Computed values

We ran RPBE + harmonic transition-state theory on rescaled r2SCAN geometries and vibrations on S migration by the interstitial mechanism in Ni2Si (space group Pnma) (in the fastest direction, along [010], under 1 bar each of H2S and H2, as if the solution stayed dilute and no compound formed) (remark: not checked against measurements; the small cell strains the interstitial, raising its energy; the small cell strains the saddle, raising its energy; an unconverged hop may be higher) and found that its common logarithm of the permeability coefficient in atoms per metre per second at 100 °C is -41.8, its common logarithm of the permeability coefficient in atoms per metre per second at 400 °C is -14.7 and its common logarithm of the permeability coefficient in atoms per metre per second at 800 °C is -2.0.

We ran r2SCAN+rVV10 + harmonic transition-state theory on rescaled r2SCAN geometries and vibrations on interstitial Cl (Cl_{i}) diffusion in TaB2 (space group P6/mmm) (in the fastest direction, nearly isotropic, under 1 bar each of HCl and H2, as if the solution stayed dilute and no compound formed) (remark: not checked against measurements; the real crystal is probably full of vacancies, unlike this ideal one; the small cell strains the interstitial, raising its energy; the small cell strains the saddle, raising its energy) and found that its common logarithm of the permeability coefficient in atoms per metre per second at 100 °C is -158.2, its common logarithm of the permeability coefficient in atoms per metre per second at 400 °C is -80.3 and its common logarithm of the permeability coefficient in atoms per metre per second at 800 °C is -44.1.

When I migration by the interstitial mechanism in TiC (space group Fm-3m) (at rest I takes a site of C and pushes that atom out, under 1 bar each of HI and H2, as if the solution stayed dilute and no compound formed) is calculated with PBEsol + harmonic transition-state theory on rescaled r2SCAN geometries and vibrations (remark: not checked against measurements; the small cell strains the interstitial, raising its energy; the small cell strains the saddle, raising its energy; a lower path may have been missed), the common logarithm of the permeability coefficient in atoms per metre per second at 100 °C is -174.5, the common logarithm of the permeability coefficient in atoms per metre per second at 400 °C is -89.0 and the common logarithm of the permeability coefficient in atoms per metre per second at 800 °C is -49.1.

When interstitial F (F_{i}) diffusion in WC (space group P-6m2) (on the way F takes a site of C and pushes that atom out, in the fastest direction, along [001], under 1 bar each of HF and H2, as if the solution stayed dilute and no compound formed) is calculated with r2SCAN+rVV10 + harmonic transition-state theory on rescaled r2SCAN geometries and vibrations (remark: not checked against measurements; a lower path may have been missed), the common logarithm of the permeability coefficient in atoms per metre per second at 100 °C is -99.0, the common logarithm of the permeability coefficient in atoms per metre per second at 400 °C is -46.9 and the common logarithm of the permeability coefficient in atoms per metre per second at 800 °C is -22.6.